Computed values

At the r2SCAN meta-GGA level, BiCo₆Zr₁₂ (Im-3, no. 204) shows a magnetic moment per atom of 0.00 μB/atom.
According to r²SCAN+rVV10, C₈H₆O₄ (P2₁/c, no. 14) has a hole eff. mass (b direction) of 1.2 m_0, an effective hole mass along a direction tilted 12° from the normal to the b–c plane of 3.7 m_0 and a hole effective mass at 12° from the c axis of 16 m_0.
According to r2SCAN meta-GGA, MoO₃ (P-1, no. 2) has a C24 of 11.4 GPa, a C25 of 16.0 GPa, a C26 of 13.9 GPa, a C34 of 6.5 GPa, a C35 of 9.3 GPa and a C36 of 20.1 GPa.
According to r2SCAN meta-GGA, NaBaB9O15 (R3c) has an average net Bader charge per Na atom of 0.90 e, an average net Bader charge per Ba atom of 1.74 e, an average net Bader charge per B atom of 2.43 e and an average net Bader charge per O atom of -1.64 e.
According to r2SCAN meta-GGA, YLa₃Ge₂C (Immm, no. 71) has an EFG Vzz (C) of 0.97 ×10²¹ V/m² and a C quadrupolar asymmetry parameter ηQ of 0.01.
At the r2SCAN meta-GGA level, SnPd₉Cr₂ (P4/mmm, no. 123) shows an average Bader volume per Cr atom of 10.8 Å^3, an average Bader volume per Pd atom of 16.1 Å^3 and an average Bader volume per Sn atom of 15.2 Å^3.
According to r2SCAN meta-GGA, TiSc₂Ag₂S₆ (P-31m, no. 162) has a K/μ of 3.29, a vl of 4.77 km s⁻¹, a speed of sound (transverse waves) of 2.22 km s⁻¹, an average elastic wave velocity vm of 2.50 km s⁻¹, a Debye temp. of 276 K and a lower limit of lattice thermal conductivity of 0.70 W m⁻¹ K⁻¹.
At the r²SCAN+rVV10 level, K(NH3)OH (C2/m) shows a me* at 13° from the ab-plane normal of 0.49 m_0, an electron mass 13° off the a-axis of 0.50 m_0 and a b-axis electron effective mass of 0.53 m_0.